r²SCAN+D3(BJ) run on YI3 [R-3, no. 148], two-dimensional structure, 1 monolayer finished: cleavage energy = 0.17 J/m2
PBEsol run on Sc4Rh2CoPd(10-10) surface [R-3m, no. 166], 3.9 Å thick film finished: work function = 3.07 eV
LDA run on alpha-PbO2(0 1 0) surface, 5.9 Å thick film (remark: doubtful: it includes the strain energy of another functional's geometry) finished: surface energy = 1.32 J/m2
HISS run on Ta2CrWN2 [P4mm, no. 99] finished: density of states within about 0.4 eV of the Fermi level = 0.227 states/eV per atom, energy of mixing from TaCrN and TaWN in the P4/nmm structure = -38.26 meV/atom
PBEsol run on Mn2FeB2(1 0 1) surface [P4/mbm, no. 127], 5.1 Å thick film finished: net magnetic moment = 1.02 μB/atom
r²SCAN+rVV10 run on Mn2NiO8 [P-3, no. 147] finished: formation energy = -1.19 eV/atom
v2-sregTM run on ScHfZr6 [Amm2, no. 38], Ti-for-Hf substitution (Ti_Hf), on 1 of 4 sublattice sites finished: density of states within about 0.4 eV of the Fermi level = 0.996 states/eV per atom
r²SCAN+rVV10 run on LiC2HO2 [P-1], (010) surface, 9.4 Å film finished: ionization energy = 6.62 eV